Computed values

* NiSi(212)/Si(001) contact with Al dopant atoms on interfacial Si sites, at a coverage of 1.69 × 10¹⁴ atoms cm⁻²: HSE06 (remark: a nearly equal site gives another shift; an idealized interface; the same calculation in r2SCAN failed its lab check) change in electron barrier height upon doping 0.06 eV
* ZrSi2(010)/Si(001) contact with Ge dopant atoms on interfacial Si sites, at a coverage of 1.69 × 10¹⁴ atoms cm⁻²: r2SCAN (remark: an idealized interface; this method failed its lab check) change in electron barrier height upon doping -0.01 eV
* Al_Si at the Ti3SiC2(0001)/4H-SiC(0001) interface, at a coverage of 3.05 × 10¹⁴ atoms cm⁻²: HSE06 (remark: a lone dopant may differ; an idealized interface; the same calculation in r2SCAN failed its lab check on Si and Ge) change in electron barrier height upon doping 1.20 eV
* Sb in place of Si at the interface of TiSi(001) on Si(111), 1.95×10¹⁴ per cm²: HSE06 (remark: the Fermi level reaches a band edge; an idealized interface; the same calculation in r2SCAN failed its lab check) change in electron barrier height upon doping -0.32 eV